Calculated properties

crystal & theory & remark & surface reaction energy ΔE, each adsorbate in its own cell [eV] \\
\hline
rearrangement of adsorbed Ta(NH)Cl$_{3}$ to adsorbed Ta(HCl)NCl$_{2}$ on the N-terminated (10$\bar{1}$1) surface of ε-TaN & r²SCAN+rVV10//rev-vdW-DF2 & this method puts whole depositions too far uphill & 1.77 \\
N(CH$_{3}$)$_{2}$* → CH$_{3}$NCH$_{2}$* + H* on Hf/N-terminated HfN(100) & RPBE//rev-vdW-DF2 & not checked against measurements; the program warned about an electronic state & 0.11 \\
CH$_{3}$CHCH_ads → CH$_{3}$CHC_ads + H_ads on aluminum-terminated Al$_{3}$Ti(110) & RPBE//rev-vdW-DF2 & not checked against measurements & 0.26 \\
CHCHCHCHC* + O* -> CHCCHCHC* + OH* on Ni (111) & rev-vdW-DF2 & not checked against measurements & -0.06 \\